Calculated properties

CaPt3B (P4mm, No. 99)
functional: DFT-r2SCAN
nearest neighbours (Pt–B): 2.03 Å
nearest neighbours (Ca–Pt): 2.87 Å

C13H11ClF2N2O3 (P-1, No. 2)
functional: r2SCAN+rVV10
nearest neighbours (C–H): 1.08 Å
nearest neighbours (C–O): 1.21 Å
nearest neighbours (C–N): 1.30 Å
nearest neighbours (C–C): 1.36 Å
nearest neighbours (C–F): 1.36 Å
nearest neighbours (C–Cl): 1.74 Å